First-principles data

Q: What does DFT (r2SCAN) give for WNiB (P-62m, #189)?
A: The crystal density is 13.65 g/cm³, the E_coh per atom is 6.55 eV per atom and the density of states at the Fermi level is 0.577 per eV per atom.

Q: What does r²SCAN+U give for CuNi2PtO5 (Cmmm, #65)?
A: The crystal density is 8.01 g/cm³, the formation energy ΔEcp relative to the most competing phases is 41 meV per atom and the density of states at the Fermi level is 0.21 per eV per atom.

Task: estimate the r²SCAN+rVV10 result for Gd2PdAuSe5 (P-1, #2).
Answer: crystal density 8.10 g/cm³, formation energy ΔEcp relative to the most competing phases 54 meV per atom, E_coh per atom 4.63 eV per atom and density of states at the Fermi level 0.04 per eV per atom

Task: estimate the r²SCAN+rVV10 result for ZnGaPO (P2, #3).
Answer: crystal density 4.78 g/cm³, formation energy ΔEcp relative to the most competing phases 169 meV per atom and E_coh per atom 3.72 eV per atom

Q: What does DFT (r2SCAN) give for AgInS2 (Pna21)?
A: The crystal density is 4.83 g/cm³, the formation energy ΔEcp relative to the most competing phases is -31 meV per atom and the E_coh per atom is 3.37 eV per atom.
As measured, AgInS2 (chalcopyrite, I-42d) has a density of 5 g/cm³ (low-temperature form).

Q: What does DFT (r2SCAN) give for CuGa2Si2 (P-3m1, #164)?
A: The crystal density is 4.85 g/cm³, the formation energy ΔEcp relative to the most competing phases is 27 meV per atom, the E_coh per atom is 3.81 eV per atom and the density of states at the Fermi level is 0.18 per eV per atom.

Q: What does DFT (r2SCAN) give for YNb3Fe8 (P3m1, #156)?
A: The crystal density is 7.80 g/cm³, the formation energy ΔEcp relative to the most competing phases is 49 meV per atom, the E_coh per atom is 5.04 eV per atom and the density of states at the Fermi level is 0.77 per eV per atom.

Q: What does DFT (r2SCAN) give for InZr3N5 (P-1, #2)?
A: The crystal density is 6.28 g/cm³, the formation energy ΔEcp relative to the most competing phases is 70 meV per atom and the E_coh per atom is 6.18 eV per atom.

Task: estimate the r²SCAN+rVV10 result for Ge5Se4S (Cmc21, #36).
Answer: crystal density 5.07 g/cm³, formation energy ΔEcp relative to the most competing phases 7 meV per atom and E_coh per atom 3.67 eV per atom

Task: estimate the DFT (r2SCAN) result for Ba3AlWN5 (P21/c).
Answer: crystal density 6.31 g/cm³ and E_coh per atom 5.38 eV per atom

Q: What does r²SCAN+rVV10 give for ScGeSeF5 (Imma)?
A: The crystal density is 3.05 g/cm³, the formation energy ΔEcp relative to the most competing phases is 135 meV per atom and the E_coh per atom is 4.82 eV per atom.

Task: estimate the DFT (r2SCAN) result for PdTaBO6 (C2/c, #15).
Answer: crystal density 7.31 g/cm³, formation energy ΔEcp relative to the most competing phases 64 meV per atom and E_coh per atom 5.96 eV per atom

Q: What does DFT (r2SCAN) give for PbRhO3 (Cmcm, #63)?
A: The crystal density is 9.66 g/cm³, the E_coh per atom is 4.35 eV per atom and the density of states at the Fermi level is 0.469 per eV per atom.

Q: What does r²SCAN+rVV10 give for CuAlSnF7 (P1)?
A: The crystal density is 4.70 g/cm³, the formation energy ΔEcp relative to the most competing phases is 66 meV per atom, the E_coh per atom is 4.60 eV per atom and the density of states at the Fermi level is 0.05 per eV per atom.

Q: What does r²SCAN+rVV10 give for Y2FeS4 (P-1)?
A: The crystal density is 4.22 g/cm³, the formation energy ΔEcp relative to the most competing phases is 39 meV per atom, the E_coh per atom is 5.55 eV per atom and the density of states at the Fermi level is 0.13 per eV per atom.

Task: estimate the r²SCAN+rVV10 result for SnF3 (P-1).
Answer: crystal density 5.10 g/cm³ and E_coh per atom 4.13 eV per atom

Task: estimate the r²SCAN+rVV10 result for MgZn2Be2Te5 (Pc, #7).
Answer: crystal density 5.06 g/cm³, formation energy ΔEcp relative to the most competing phases 25 meV per atom and E_coh per atom 3.13 eV per atom

Q: What does r²SCAN+rVV10 give for MnCuZnP2 (Pmmn)?
A: The crystal density is 4.99 g/cm³, the formation energy ΔEcp relative to the most competing phases is 132 meV per atom, the E_coh per atom is 3.50 eV per atom and the density of states at the Fermi level is 0.35 per eV per atom.

Q: What does r²SCAN+rVV10 give for ZrAs2Se5 (P21/m, #11)?
A: The crystal density is 5.17 g/cm³, the formation energy ΔEcp relative to the most competing phases is 43 meV per atom and the E_coh per atom is 3.84 eV per atom.

Task: estimate the r²SCAN+rVV10 result for Co2Au2Se5 (P2/m, #10).
Answer: crystal density 8.40 g/cm³, formation energy ΔEcp relative to the most competing phases 77 meV per atom, E_coh per atom 3.64 eV per atom and density of states at the Fermi level 0.22 per eV per atom

Q: What does r²SCAN+rVV10 give for AgAuRu2Se5 (Cm, #8)?
A: The crystal density is 8.59 g/cm³, the formation energy ΔEcp relative to the most competing phases is 224 meV per atom, the E_coh per atom is 3.94 eV per atom and the density of states at the Fermi level is 0.57 per eV per atom.

Task: estimate the DFT (r2SCAN) result for Eu3Hf3Sb4 (P-31m, #162).
Answer: crystal density 8.46 g/cm³, formation energy ΔEcp relative to the most competing phases 184 meV per atom, E_coh per atom 4.34 eV per atom and density of states at the Fermi level 0.55 per eV per atom

Q: What does r²SCAN+U give for ZnPdV2O6 (C2/m)?
A: The crystal density is 5.31 g/cm³, the formation energy ΔEcp relative to the most competing phases is 53 meV per atom and the density of states at the Fermi level is 0.10 per eV per atom.

Q: What does DFT (r2SCAN) give for Au5Ge3F (P1)?
A: The crystal density is 11.63 g/cm³, the formation energy ΔEcp relative to the most competing phases is 133 meV per atom, the E_coh per atom is 3.52 eV per atom and the density of states at the Fermi level is 0.29 per eV per atom.